Simulation summary

- L10-ordered FeAu: PBEsol with spin-orbit coupling, self-consistent self-consistent anisotropy constant K in PBEsol 0.62 MJ/m³, self-consistent anisotropy energy per magnetic atom in PBEsol 0.116 meV